DFT results

bare W(110), reaction [C4H11O3Si]* + Mo(CO)6 → [C4H11O3Si]Mo(CO)5* + CO at a full inhibitor layer of butyltrihydroxysilane (bound by Si(nBu)(OH)3 → SiC4H11O3* + ½ H2; 5.4 per nm²), 1.48 nm² cell, gas at 10 Pa by transition-state theory on rev-vdW-DF2//r²SCAN+rVV10 (remark: not checked against measurements; from a constrained structure, not a true saddle; with estimated vibrations) → Arrhenius activation energy for reaction from the adsorbed state (250 °C) 4.51 eV, log10 of the forward rate constant from the adsorbed state (s⁻¹) at 250 °C -33.5, log10 of the reaction probability at 250 °C -47.6
amorphous SiO2 with 4.1 OH per nm², reaction O-H* + MoCl5 → O-MoCl4* + HCl at a full inhibitor layer of dichlorodimethylsilane (bound by SiMe2Cl2 + H* → SiC2H6Cl* + HCl; 2.8 per nm²), less one molecule per cell,, 1.45 nm² cell, gas at 10 Pa by transition-state theory on r²SCAN+rVV10 (remark: not checked against measurements; one patch of a glass that a learned potential made; the slab has a lower form; with estimated vibrations) → Arrhenius activation energy for reaction from the adsorbed state (400 °C) 0.78 eV, log10 of the attempt frequency for reaction from the adsorbed state in s⁻¹ at 400 °C 11.6, log10 of the forward rate constant from the adsorbed state (s⁻¹) at 400 °C 5.8, log10 k_r (reverse reaction, k_r in s⁻¹) at 400 °C 6.4, E_a,des of the gaseous product at 400 °C (Arrhenius) 0.20 eV, log10 A (s⁻¹) for desorption of the gaseous product at 400 °C 14.3
amorphous Si3N4 surface with 4.3 NH2 nm⁻² and 4.3 NH nm⁻², reaction N-H* + SiMe2Cl2 → N-SiMe2Cl* + HCl (SiMe2Cl2 = dichlorodimethylsilane), at a gas pressure of 10 Pa, in a 1.16 nm² simulation cell by transition-state theory on optB88-vdW//r²SCAN+rVV10 (remark: r2SCAN+rVV10 missed its lab check on sticking probabilities; its edge-sharing tetrahedra may be unusually reactive; one patch of a glass that a learned potential made; the slab has a lower form) → Arrhenius activation energy for reaction from the adsorbed state (250 °C) 0.57 eV, log10 of the forward rate constant from the adsorbed state (s⁻¹) at 250 °C 6.9, log10 of the reaction probability at 250 °C -5.1
amorphous Al2O3 film surface with an areal OH density of 7.2/nm², reaction O-H* + RuCp2 → O-Ru(C5H5)* + CpH (RuCp2 = bis(cyclopentadienyl)ruthenium), at a gas pressure of 10 Pa, in a 1.11 nm² simulation cell by transition-state theory on HSE06-D3(BJ)//r²SCAN+rVV10 (remark: r2SCAN+rVV10 missed its lab check on sticking probabilities; one patch of a glass that a learned potential made; the slab has a lower form) → Arrhenius activation energy for reaction from the adsorbed state (250 °C) 2.29 eV, log10 of the forward rate constant from the adsorbed state (s⁻¹) at 250 °C -10.3, log10 k_r (reverse reaction, k_r in s⁻¹) at 250 °C 8.3, log10 of the reaction probability at 250 °C -18.2